## amorphous indium gallium zinc oxide with an atomic ratio of In:Ga:Zn = 1:4:1, O atom (bonded to 1 In and 2 Ga; 2.85 Å from the defect) at interstitial H (charge -1; as a hydroxyl; nearest metals Ga at 2.4 Å, Zn at 2.5 Å, Ga at 2.8 Å, In at 2.8 Å and Zn at 3.0 Å)
r²SCAN results
remark: such values missed their lab check; a learned potential made the glass; metals trap two of the electrons, and in HSE06 such forms are almost never as stable as charge +1
¹⁷O quadrupole coupling constant (C_Q): 5.68 MHz
quadrupolar asymmetry parameter ηQ: 0.40

## interstitial H in amorphous In-Sn-Zn oxide (In:Sn:Zn = 1:1:1), 150-atom sample no. 1
HSE06 (relaxed in HSE06) results
remark: a learned potential made the glass; not checked against measurements; the RPA puts such levels lower in energy
+1/-1 charge-state transition level measured downward from the CBM (each charge at its preferred site, non-hydride configurations excluded at -1): -1.32 eV
depth of the thermodynamic transition level ε(+1/-1) below the CBM, using the most stable site for each charge: -0.99 eV

## AlSb (F-43m), Hf on Al's site, charge +1, no free-carrier scattering
r2SCAN + T-matrix and Boltzmann transport results
remark: this method missed its lab check on dopants that give free carriers; the defect's scattering is probably a little low
threshold defect concentration (10% decrease in lattice thermal conductivity κ_lat, 300 K): 2.3e+18 per cm³
threshold defect concentration (50% decrease in lattice thermal conductivity κ_lat, 300 K): 3.4e+19 per cm³

## initially bare In0.5Ga0.5As(110), after adsorbing 12.3 Cl per nm², removal of one surface atom as InCl3(g), 1.46 nm² cell
r2SCAN+rVV10 results
remark: not checked against measurements; a rebuilt layer, which a real surface needn't reach; an upper bound; the alloy is an ordered stand-in
E_rem, lowest value among the sites found, any ligands sourced from the surface: 3.00 eV

## single platinum adatom on rhodium (111) subjected to 3% in-plane biaxial compression
GGA-PBEsol results
shortest interatomic distance to Rh at the top of the lowest hopping barrier: 2.47 angstrom
height h at the TS of the most favorable hop, above the top atom of the clean surface: 2.03 angstrom
Bader charge at the transition state for the most favourable hop: -0.20 e
abs(μ_spin) on the adatom (Hirshfeld, easiest-hop saddle): 0.00 μ_B

## *CH3O → *HCHO + *H over Ir(100)
rev-vdW-DF2 results
breaking C-H bond distance at the TS: 1.44 angstrom
magnitude of the imaginary vibrational wavenumber at the saddle point, slab kept rigid: 692 1/cm
Q_ads^TS (Bader, net): -0.31 e
ZPE correction to Ea,fwd: -0.17 eV

## α-cristobalite SiO2(101) with 4.9 single silanols per nm², reaction O-SiH2I* + OH → O-SiHI* + H2O (hydrogen abstraction by a radical; following O-H* + SiH2I2 → O-SiH2I* + HI; the grafted Si is bonded to one O of the surface), 1.63 nm² cell
HSE06-D3(BJ)//r2SCAN+rVV10 with a CCSD(T) cluster correction results
remark: not checked against measurements; a lower path may exist; depends by tenths of an eV on whether the radical is hydrogen-bonded; depends on whether the radical takes a hydrogen bond; the saddle may be that of another motion
intrinsic activation energy (adsorbed state to transition state): 0.18 eV
barrier height measured from the separated reactants: -0.15 eV
reverse energy barrier from the product state before desorption: 1.59 eV
effective barrier with desorption included (largest climb from any state to a later one along the reaction path): 0.50 eV

## an extra Ni atom in amorphous Al2SiO5, charge 0, mean over cells' lowest sites
DD-PBE0 on r2SCAN geometries results
remark: not checked against measurements; a learned potential made the glass; an electronic state is unsure
solution energy relative to a free Ni atom: -0.69 eV

## monoclinic Ga2O3, sodium substitutional on gallium (NaGa), on the Ga site with 6 O neighbours at a mean 2.00 Å, net spin 0 μB at charge 0 and 1 μB at charge -1
DD-r2SCAN results
mass-weighted structural difference ΔQ = (Σ mi ΔR_i²)^½ between charge states 0 and -1: 5.74 amu^½ Å
largest atom displacement on changing charge state, 0/-1: 0.79 angstrom

## LaAlO3 glass, reaction La-O + H2 → La-H + H-O of one molecule with one La-O bond, at one 2.5 Å bond picked as typical, with the attacked La bonded to 8 O, and the leaving O to 1 Al and 3 La at angles of 92°, 98° and 104° to the bond
r2SCAN on r2SCAN+rVV10 geometries results
remark: barely checked against measurements; a learned potential made the glass; other bonds change too; probably about 0.2 eV too low, to judge by coupled cluster on molecules; the search is unsure in glasses with a metal; includes the molecule's move from another atom, where it may react more easily; leaves out any barrier to the bond's final parting
barrier to reaction from the molecule's energetically most favourable state beside the bond: 0.80 eV

## hydroxylated monoclinic ZrO2(001), with 7.5 bridging OH per nm², after replacing 3.7 OH per nm² by Cl, reaction OH(surface) + 1/2 Cl2(g) → Cl(surface) + 1/2 O2(g) + 1/2 H2(g), 1.07 nm² cell
HSE06//r2SCAN+rVV10 results
remark: not checked against measurements
average ΔE of reaction over the coverage range from zero to the present coverage: 1.60 eV

## cubic Y2O3 (Ia-3), silicon–silicon complex (SiY–SiY), charge +2, on the Y site with 6 O at 2.25 to 2.33 Å, atom: O with 1 Si at 1.66 Å and 2 Y at 2.30 to 2.32 Å, 1.7 Å from the defect
r2SCAN ΔSCF results
remark: such values missed their lab check
O 1s core-level shift (CLS) referenced to the ideal bulk crystal: 1.20 eV
O 1s initial-state CLS vs. defect-free bulk: 0.72 eV
final-state contribution to the O 1s core-level shift relative to the perfect crystal: 0.48 eV